{"compound": "orthorhombic RuCrTe", "space_group": "Cmcm", "system": "at 4 GPa", "method": "optB86b-vdW", "cell volume per atom [Å³/atom]": 18.4}
{"compound": "orthorhombic AuUCsTe3", "space_group": "Cmcm", "system": "+1.2% biaxial strain in the (010) plane", "method": "GGA-PBEsol", "cell volume per atom [Å³/atom]": 34.3}